DFT results

According to r2SCAN+rVV10, zinc-blende-type Zn0.67Mg0.33O alloyed with La, with cation-site fractions of 8.33% La and 4.17% compensating vacancies (zero external stress, random alloy modelled by one Zn26Mg16La4O48 SQS) has a mean Bader charge of Mg of 1.73 e, a mean Bader charge of Zn of 1.26 e, a mean Bader charge of La of 2.08 e and a mean Bader charge of O of -1.43 e. At the r2SCAN+rVV10 level, P42/nmc tetragonal Hf0.25Zr0.75O2, Mg on 3.12% of cation sites, compensating O vacancies on 1.56% of O sites (zero external stress, random alloy modelled by one Zr24Hf7MgO63 SQS) shows a mean Bader charge of Mg of 1.77 e, a mean Bader charge of Zr of 2.70 e, a mean Bader charge of Hf of 2.74 e and a mean Bader charge of O of -1.36 e.